Computed values

GGA-PBE gives tetragonal La2CoO4 (space group I4/mmm) (ε_biax = -1% in the (110) plane) a net magnetic moment of 0.22 μB/atom.
GGA-PBE predicts that CoPtAl2 (space group P3m1) has a net magnetic moment of 0.31 μB/atom.
PBE+D3(BJ) gives ordered FeSe0.25Te0.75 (space group P4mm) (ε = -4.5% along [100], all other strain components zero) a net magnetic moment of 0.99 μB/atom.
PBE+U predicts that FeCoW2O8 (space group P2) has a net magnetic moment of 0.58 μB/atom.